compound; space group; system; functional; calculated Eg^dir [eV]
orthorhombic PtCa2O4(1 0 0); Pbam, #55; 5.7 Å slab; HISS+SOC; 2.089
Mg2AgAlSe4; I-42m; (100) surface, 8.9 Å film; DFT (PBEsol); 1.416
trigonal InSnRbCl6(11-20); P312, #149; 10.6 Å slab; HISS; 4.635
monoclinic Sn3TiS8; P2/m, #10; -; N12-SX; 1.675
monoclinic RuTiO3(1 1 0); P2_1/m, #11; 10.8 Å slab; rev-vdW-DF2; 0.485
CsAcS2; R3m; (11-20) surface, 8.8 Å film; r2SCAN+rVV10; 2.900
Sr3SeTe2; Immm; (001) surface, 6.9 Å film; optB88-vdW; 1.010
orthorhombic CdPb2S3(0 0 1); Cmcm, #63; 8.7 Å slab; HSE12; 2.034
tetragonal WZn2MgN4; I-42m, #121; -; hybrid DFT (HSE06); 3.643
rhombohedral Pt3TeSe5; R3, #146; freestanding sheet, 1-layer-thick film; HSE06+D3(BJ); 1.931
rhombohedral AgAsO3(11-20); R-3, #148; 9.8 Å slab; hybrid DFT (HSE06); 2.596
stannite Cu2HgSiTe4; I-42m; -; HSE12; 1.124